{"formula": "monoclinic zirconium dioxide", "case": "gold at the zirconium position, net spin 1 μB at charge 0 and 0 μB at charge -1", "xc": "DD-r2SCAN", "remark": "one charge is never the lowest (negative U); the host also self-traps holes; from an extrapolated curve; such barriers missed their lab check, and real ones can be far lower", "classical h⁺ capture barrier (CCD curve crossing, q_initial = -1) [eV]": 0.01}
{"formula": "amorphous In-Ga oxide (In:Ga = 1:1)", "case": "O atom (neighbours Ga at 1.84 Å (which has 4 O), Ga at 1.84 Å (4 O), In at 2.16 Å (6 O); 3.86 Å from the defect) at an O vacancy (charge 0; the missing O was bonded to 1 In and 2 Ga; nearest metals Ga at 1.4 Å, In at 1.9 Å, Ga at 2.2 Å, In at 3.6 Å and Ga at 3.7 Å), 1 eV broadening, energy scale calibrated to ZnO's measured peak", "xc": "LAK with a full core hole on r2SCAN geometries", "remark": "not checked against measurements; a learned potential made the glass", "O K-edge absorption cross section at the 1st of 4 peaks [Mb]": 1.10, "O K-edge absorption cross section at the 2nd of 4 peaks [Mb]": 0.85, "maximum cross-section of the 3rd of 4 peaks in the O K-edge absorption spectrum [Mb]": 0.68, "O K-edge absorption cross section at the 4th of 4 peaks [Mb]": 0.50}